PET-MAD-S 1.6+D3(BJ) (machine-learned potential) run on MgZnO2 [P3m1], (11-20) surface, 4.9 Å film finished: γ_surf = 1.59 J/m^2
RPBE run on rhombohedral Mg2AsCl(11-20) surface [R3m], 4.4 Å film (remark: doubtful: it includes the strain energy of another functional's geometry) finished: γ_surf = 0.26 J/m^2
DFT (PBEsol) run on monoclinic Al2Se3(010) surface [Cc], 6.7 Å film finished: γ_surf = 0.05 J/m^2
DFT (r2SCAN) run on orthorhombic PtNiSi2(100) surface [Pmn2_1], 5.2 Å film finished: γ_surf = 1.71 J/m^2
PET-MAD-S 1.6+D3(BJ) (machine-learned potential) run on wurtzite InN(11-20) surface, 7.1 Å film finished: γ_surf = 1.65 J/m^2
RPBE+D3 run on rock-salt SnAs [Fm-3m], (001) surface, 14.3 Å film (remark: doubtful: it includes the strain energy of another functional's geometry) finished: γ_surf = 0.56 J/m^2
PET-OMat-S (machine-learned potential) run on hexagonal ThHg2(11-20) surface [P6_3/mmc], 7.2 Å film finished: γ_surf = 0.91 J/m^2
RPBE run on zinc-blende HgSe [F-43m], (110) surface, 4.4 Å film (remark: doubtful: it includes the strain energy of another functional's geometry) finished: γ_surf = 0.07 J/m^2
DFT (PBE) run on CdIn3 [P63/mmc], (0001) surface, 5.4 Å film finished: γ_surf = 0.31 J/m^2
DFT (PBE) run on trigonal BiYO3(11-20) surface [P3m1], 5.6 Å film finished: γ_surf = 0.56 J/m^2
DFT (PBE) run on tetragonal FeNi2(001) surface [I4/mmm], 5.3 Å film finished: γ_surf = 2.11 J/m^2
DFT (PBE) run on tetragonal TiRuNiAl(110) surface [P4mm], 8.6 Å film (remark: doubtful: it includes the strain energy of another functional's geometry) finished: γ_surf = 1.85 J/m^2